Computed values

crystal & space group & case & method & lattice strain Δd/d$_0$ of the (0001) planes [%] \\
\hline
ordered MoSe$_{1.5}$Te$_{0.5}$ & P3m1 & +1.2% biaxial strain parallel to (0001) & PBE+D3(BJ) & -0.498 \\
α-NiS & P63/mmc & +1.2% biaxial strain in the (0001) plane & DFT (PBEsol) & -1.080 \\